Y3Cu4Zn2 in C2/m, (110) face, 7.8 Å thin film by HISS → work function Φ 3.5 eV
Ta3NbMo2 in P4/mmm, (110) face, 4.5 Å thin film by r2SCAN+SOC → work function Φ 4.5 eV
Te in Pm-3m, (001) surface, 13.0 Å film by r²SCAN → work function Φ 4.9 eV [measured: Te (phase not stated): work function = 4.95 eV (listed as electronic, not thermal, work function)]
PtGaGe in F-43m, (110) face, 6.3 Å thin film by r²SCAN → work function Φ 4.7 eV
Hf3Ru2Pd, (101) film, about 12 Å thick ({310} on the underlying cubic axes), with Co for the outermost Ru by r²SCAN (remark: doubtful) → work function Φ 4.0 eV
Zr4TiN5 in I4/m, (110) face, 20.1 Å thin film by vdW-DF2 → work function Φ 3.2 eV
CaMg3Cu3 in P63/m, (0001) face, 8.4 Å thin film by r2SCAN+D3(BJ)-ATM → work function Φ 3.5 eV
NbNiSi2 in P4/nmm, (100) face, 3.5 Å thin film by PBEsol → work function Φ 4.7 eV